Crystal & Symmetry & System & Theory & Result \\
\hline
Ti4NiPt & P4/nmm & 2 + 2 superlattice & PET-OMat-S (machine-learned potential) & Voigt–Reuss–Hill shear modulus 53.81 GPa; Young's modulus (Voigt–Reuss–Hill average) 143.6 GPa; Poisson's ratio (Hill) 0.334; speed of sound (longitudinal, polycrystalline) 5.190 km s⁻¹; isotropic aggregate V$_S$ 2.592 km s⁻¹; θ$_D$ from elastic constants 348.1 K \\
MnPd$_2$Ge & Cmcm & - & MACE-MPA-0 (machine-learned potential) & Voigt–Reuss–Hill shear modulus 39.96 GPa; Young's modulus (Voigt–Reuss–Hill average) 108.2 GPa; Poisson's ratio (Hill) 0.354; speed of sound (longitudinal, polycrystalline) 4.378 km s⁻¹; isotropic aggregate V$_S$ 2.081 km s⁻¹; θ$_D$ from elastic constants 280.7 K \\
Fe$_2$Pd$_3$Au & Cmmm & - & EAM (force field) & Voigt–Reuss–Hill shear modulus 52.49 GPa; Young's modulus (Voigt–Reuss–Hill average) 143.6 GPa; Poisson's ratio (Hill) 0.368; speed of sound (longitudinal, polycrystalline) 4.519 km s⁻¹; isotropic aggregate V$_S$ 2.064 km s⁻¹; θ$_D$ from elastic constants 286.6 K \\
Sr$_2$AlInBi$_4$ & Pmma & superlattice, 2/2 stacking & PET-MAD-S 1.6 (machine-learned potential) & Voigt–Reuss–Hill shear modulus 12.16 GPa; Young's modulus (Voigt–Reuss–Hill average) 32.72 GPa; Poisson's ratio (Hill) 0.345; speed of sound (longitudinal, polycrystalline) 2.561 km s⁻¹; isotropic aggregate V$_S$ 1.245 km s⁻¹; θ$_D$ from elastic constants 133.3 K \\
TaRuSi & P-6m2 & - & PET-OMat-S (machine-learned potential) & Voigt–Reuss–Hill shear modulus 73.05 GPa; Young's modulus (Voigt–Reuss–Hill average) 197.5 GPa; stiffness matrix element C11 361.5 GPa; stiffness matrix element C12 230.1 GPa; stiffness matrix element C13 115.4 GPa; stiffness matrix element C33 371.6 GPa \\
Ti$_6$NbMoCu$_4$ & Pmmm & superlattice, 1/1 stacking & PET-OMat-S (machine-learned potential) & Voigt–Reuss–Hill shear modulus 36.44 GPa; Young's modulus (Voigt–Reuss–Hill average) 99.71 GPa; Poisson's ratio (Hill) 0.368; speed of sound (longitudinal, polycrystalline) 5.144 km s⁻¹; isotropic aggregate V$_S$ 2.351 km s⁻¹; θ$_D$ from elastic constants 317.6 K \\
LaLuK2F8 & P4/mmm & 1 + 1 superlattice & SevenNet-l3i5 (machine-learned potential) & Voigt–Reuss–Hill shear modulus 29.35 GPa; Young's modulus (Voigt–Reuss–Hill average) 75.68 GPa; stiffness matrix element C11 120.9 GPa; stiffness matrix element C12 46.33 GPa; stiffness matrix element C13 29.56 GPa; stiffness matrix element C33 93.82 GPa \\
Ir3Ge2 & P-3m1 & - & PET-OMat-S (machine-learned potential) & Voigt–Reuss–Hill shear modulus 67.19 GPa; Young's modulus (Voigt–Reuss–Hill average) 181.7 GPa; stiffness matrix element C11 306.3 GPa; stiffness matrix element C12 156.9 GPa; stiffness matrix element C13 174.9 GPa; stiffness matrix element C33 230.8 GPa \\